Calculated properties

According to PBE0-D3(BJ), gaseous [ScH3]2 has a permanent dipole moment of 0.00 D, a HOMO level of -7.28 eV, a calculated HOMO–LUMO gap of 5.11 eV, a zero-point vibrational energy of 99.1 kJ mol⁻¹, a S°_298 of 275 J/(mol K) and an ω of the strongest IR band (harmonic) of 1525 1/cm.
According to ωB97M-V without VV10//ωB97X-D3(BJ), gaseous InMePh (name: methyl(phenyl)indium) has a total dipole moment of 0.10 D.
At the scalar-relativistic r2SCAN level, the Ne–Ti pair (neutral atoms, isolated) (lowest electronic state found, positive if the Ti end is positive) shows a dipole moment function μ(R) at R = 0.4 Å of 2.87 D, a dipole moment function μ(R) at R = 0.45 Å of 0.97 D, a dipole moment function μ(R) at R = 0.5 Å of 0.88 D, a dipole moment function μ(R) at R = 0.6 Å of 1.17 D, a dipole moment function μ(R) at R = 0.7 Å of 0.97 D and a dipole moment function μ(R) at R = 0.8 Å of 0.30 D.
At the ωB97M-V without VV10//ωB97X-D3(BJ) level, gaseous SbCl2Br (name: bromodichloroantimony) shows a total dipole moment of 2.40 D.
According to scalar-relativistic r2SCAN, the C–Na pair (neutral atoms, isolated) (lowest electronic state found, positive if the Na end is positive) has a dipole moment function μ(R) at R = 0.3 Å of -1.12 D, a dipole moment function μ(R) at R = 0.35 Å of -0.90 D, a dipole moment function μ(R) at R = 0.4 Å of -0.52 D, a dipole moment function μ(R) at R = 0.45 Å of -0.15 D, a dipole moment function μ(R) at R = 0.5 Å of 0.03 D and a dipole moment function μ(R) at R = 0.6 Å of -0.20 D.
According to scalar-relativistic r2SCAN, the P–Re pair (neutral atoms, isolated) (lowest electronic state found, positive if the Re end is positive) has a dipole moment function μ(R) at R = 0.25 Å of -0.67 D, a dipole moment function μ(R) at R = 0.3 Å of -2.47 D, a dipole moment function μ(R) at R = 0.35 Å of -2.30 D, a dipole moment function μ(R) at R = 0.4 Å of -2.70 D, a dipole moment function μ(R) at R = 0.45 Å of -1.74 D and a dipole moment function μ(R) at R = 0.5 Å of -1.53 D.
At the ωB97M-V without VV10//ωB97X-D3(BJ) level, gaseous AlHMeCl (name: chlorohydrido(methyl)aluminium) shows a total dipole moment of 1.83 D.
At the PBE0-D3(BJ) level, gaseous [Ta(OMe)5]2 shows a permanent dipole moment of 0.71 D, a HOMO level of -7.32 eV, a calculated HOMO–LUMO gap of 6.98 eV, a zero-point vibrational energy of 1107.6 kJ mol⁻¹, a S°_298 of 919 J/(mol K) and an ω of the strongest IR band (harmonic) of 1196 1/cm.
According to ωB97X-D3(BJ), gaseous Mo(CH3N(CH3)NH)Cl4 has a permanent dipole moment of 8.40 D.
According to ωB97M-V without VV10//ωB97X-D3(BJ), gaseous AuMe(CO) (name: carbonyl(methyl)gold) has a total dipole moment of 2.12 D.
According to scalar-relativistic r2SCAN, an isolated pair of neutral Al and K atoms (lowest electronic state found, positive if the K end is positive) has a dipole moment function μ(R) at R = 0.4 Å of 0.09 D, a dipole moment function μ(R) at R = 0.45 Å of -0.91 D, a dipole moment function μ(R) at R = 0.5 Å of 1.74 D, a dipole moment function μ(R) at R = 0.6 Å of 2.31 D, a dipole moment function μ(R) at R = 0.7 Å of 2.86 D and a dipole moment function μ(R) at R = 0.8 Å of 2.99 D.
According to PBE0-D3(BJ), gaseous RuF5 has a permanent dipole moment of 0.65 D, a HOMO level of -10.56 eV, a calculated HOMO–LUMO gap of 4.54 eV, a zero-point vibrational energy of 30.4 kJ mol⁻¹, a S°_298 of 356 J/(mol K) and an ω of the strongest IR band (harmonic) of 731 1/cm.
At the ωB97M-V without VV10//ωB97X-D3(BJ) level, gaseous BHI (name: hydridoiodoboron) shows a total dipole moment of 0.50 D.
At the PBE0-D3(BJ) level, gaseous Ge(dmae)2 (dmae: 2-dimethylaminoethoxo) shows a permanent dipole moment of 0.20 D, a HOMO level of -5.41 eV, a calculated HOMO–LUMO gap of 5.22 eV, a zero-point vibrational energy of 761.0 kJ mol⁻¹, a S°_298 of 519 J/(mol K) and an ω of the strongest IR band (harmonic) of 1150 1/cm.
According to ωB97M-V without VV10//ωB97X-D3(BJ), gaseous CH2OMe (name: methoxymethyl radical) has a total dipole moment of 1.37 D.
At the scalar-relativistic r2SCAN level, the Na–Hg pair (neutral atoms, isolated) (lowest electronic state found, positive if the Hg end is positive) shows a dipole moment function μ(R) at R = 1.2 Å of -3.80 D, a dipole moment function μ(R) at R = 1.3 Å of -4.02 D, a dipole moment function μ(R) at R = 1.4 Å of 0.53 D, a dipole moment function μ(R) at R = 1.5 Å of 0.84 D, a dipole moment function μ(R) at R = 1.6 Å of 0.99 D and a dipole moment function μ(R) at R = 1.8 Å of 0.94 D.
According to ωB97X-D3(BJ), gaseous TiH(CH3CH(CH3)O)3 has a permanent dipole moment of 3.46 D.
At the scalar-relativistic r2SCAN level, the Ge–Nb pair (neutral atoms, isolated) (lowest electronic state found, positive if the Nb end is positive) shows a dipole moment function μ(R) at R = 0.7 Å of 4.21 D, a dipole moment function μ(R) at R = 0.8 Å of 4.46 D, a dipole moment function μ(R) at R = 0.9 Å of 4.43 D, a dipole moment function μ(R) at R = 1 Å of 4.18 D, a dipole moment function μ(R) at R = 1.1 Å of 3.85 D and a dipole moment function μ(R) at R = 1.2 Å of 1.83 D.
According to PBE0-D3(BJ), gaseous AsH2Et has a permanent dipole moment of 1.07 D, a HOMO level of -7.18 eV, a calculated HOMO–LUMO gap of 6.88 eV, a zero-point vibrational energy of 213.2 kJ mol⁻¹, a S°_298 of 302 J/(mol K) and an ω of the strongest IR band (harmonic) of 2185 1/cm.
According to scalar-relativistic r2SCAN, an isolated pair of neutral He and Ir atoms (lowest electronic state found, positive if the Ir end is positive) has a dipole moment function μ(R) at R = 0.35 Å of 0.73 D, a dipole moment function μ(R) at R = 0.4 Å of 0.87 D, a dipole moment function μ(R) at R = 0.45 Å of 0.98 D, a dipole moment function μ(R) at R = 0.5 Å of 1.08 D, a dipole moment function μ(R) at R = 0.6 Å of 1.21 D and a dipole moment function μ(R) at R = 0.7 Å of 1.23 D.
According to scalar-relativistic r2SCAN, an isolated pair of neutral Si and Xe atoms (lowest electronic state found, positive if the Xe end is positive) has a dipole moment function μ(R) at R = 2 Å of 3.98 D, a dipole moment function μ(R) at R = 2.2 Å of 3.67 D, a dipole moment function μ(R) at R = 2.4 Å of 3.24 D, a dipole moment function μ(R) at R = 2.6 Å of 2.78 D and a dipole moment function μ(R) at R = 2.8 Å of 2.32 D.
At the PBE0-D3(BJ) level, gaseous ZrCp(NMe2)3 shows a permanent dipole moment of 0.27 D, a HOMO level of -5.50 eV, a calculated HOMO–LUMO gap of 5.17 eV, a zero-point vibrational energy of 861.6 kJ mol⁻¹, a S°_298 of 606 J/(mol K) and an ω of the strongest IR band (harmonic) of 984 1/cm.
At the ωB97M-V without VV10//ωB97X-D3(BJ) level, gaseous SbCl2(SH) (name: dichloro(sulfanyl)antimony) shows a total dipole moment of 1.80 D.
At the ωB97X-D3(BJ) level, gaseous MoH(OSiH2OSiH2OH)(MeCp)(CO)(NO) shows a permanent dipole moment of 4.49 D.